According to r2SCAN meta-GGA, MnCo2Se4 (Fd-3m, no. 227) has a Co 3d electron count per atom (filled states) of 7.7, a DOS-weighted average of E − E_VBM over occupied Co 3d states of -1.40 eV, a Mn 3d electron count per atom (filled states) of 5.4, a DOS-weighted average of E − E_VBM over occupied Mn 3d states of -2.89 eV, a Se 4p electron count per atom (filled states) of 4.6 and a DOS-weighted average of E − E_VBM over occupied Se 4p states of -3.32 eV. At the r²SCAN shifted to the HSE06 gap level, ZnPdF4 (I-4) shows an optical absorption edge at 1 μm⁻¹ (direct transitions only) of 3.15 eV, a theoretical excess of the optical onset over the energy gap of 0.55 eV, an optical absorption edge at 10 μm⁻¹ (direct transitions only) of 4.26 eV, a direct absorption coefficient at 589 nm of 0.00 per μm and an ideal solar cell efficiency η (thickness L = 0.5 μm, direct absorption) of 1.7 %. According to r²SCAN+rVV10, BiY6Sb3Te2 (C2/m, no. 12) has an interband contribution to ε2 at 0.5 eV of 1.9, an interband contribution to ε2 at 0.75 eV of 0.53, an interband contribution to ε2 at 1 eV of 0.97, an interband contribution to ε2 at 1.25 eV of 3.5, an interband contribution to ε2 at 1.5 eV of 4.7 and an interband contribution to ε2 at 2 eV of 6.5. According to r²SCAN+rVV10, Pu2NiCsSe4 (Cmcm, no. 63) has an average atomic basin volume of cesium from Bader analysis of 34.5 Å³, an average atomic basin volume of nickel from Bader analysis of 14.5 Å³, an average atomic basin volume of plutonium from Bader analysis of 21.9 Å³ and an average atomic basin volume of selenium from Bader analysis of 32.4 Å³. At the r²SCAN+rVV10 level, C3H8INO2 (P21/c) shows a shortest H–O bond length of 1.00 Å, a shortest H–N bond length of 1.03 Å, a shortest C–H bond length of 1.09 Å, a shortest C–O bond length of 1.22 Å and a shortest H–I bond length of 2.39 Å. According to r2SCAN meta-GGA, AlCuTeO6 (P42nm, no. 102) has a mean atomic volume of 9.9 Å3/atom. At the r²SCAN+rVV10 level, ZnCeRbSe3 (Cmcm, no. 63) shows a distance to the convex hull of 7 meV atom⁻¹, a cohesive energy Ec of 4.11 eV atom⁻¹ and a volumetric mass density of 4.89 g cm⁻³. According to r2SCAN meta-GGA, Ti4Zn3SrO12 (Im-3, no. 204) has a highest-frequency O NQR line of 0.439 MHz. According to r2SCAN meta-GGA, BiSnSbO6 (P312) has a magnitude of CQ(O) of 5.79 MHz and a highest-frequency O NQR line of 1.67 MHz. At the r2SCAN meta-GGA level, Au4AgLa (F-43m, no. 216) shows a real part of the dielectric constant at a wavelength of 633 nm of -3.3 and an ε″(633 nm) of 15. At the r²SCAN+rVV10 level, C17H14O6S (P-1) shows a C 2p electron count per atom (filled states) of 2.8, a DOS-weighted average of E − E_VBM over occupied C 2p states of -4.87 eV, a H 1s electron count per atom (filled states) of 0.7, a DOS-weighted average of E − E_VBM over occupied H 1s states of -5.43 eV, an O 2p electron count per atom (filled states) of 4.5 and a DOS-weighted average of E − E_VBM over occupied O 2p states of -4.15 eV. According to r²SCAN+rVV10, C18H15Cl2N3O2 (P-1, no. 2) has a mean atomic volume of 10.4 Å3/atom. According to HSE06 hybrid DFT, Sn2CaSrO6 (Pmn21, no. 31) has a theoretical energy band gap of 3.83 eV. At the r2SCAN meta-GGA level, IrGd2Ba3O9 (P-3m1, no. 164) shows an average atomic basin volume of barium from Bader analysis of 24.0 Å³, an average atomic basin volume of gadolinium from Bader analysis of 13.7 Å³, an average atomic basin volume of iridium from Bader analysis of 10.4 Å³ and an average atomic basin volume of oxygen from Bader analysis of 14.1 Å³. At the r2SCAN meta-GGA level, MgZn2-type Tc2Th shows a ρλ product along the least favorable axis of 27.0 ×10⁻¹⁶ Ω m². At the r2SCAN meta-GGA level, RuLi3O4 (P2/c, no. 13) shows a mean atomic spin moment of ruthenium including its induced spin density of 2.87 μ_B.